Computed values

formula  symmetry  case  theory  result
HfScP₂  I4₁/amd  -  HISS  computed electronic band gap 0.00 eV
MgC₂  P4₂/mnm  magnesium-site molybdenum (Mo_Mg), 1/16 substitution  LDA  M_tot per cell 2 μ_B; largest atomic spin magnetic moment 1.406 μ_B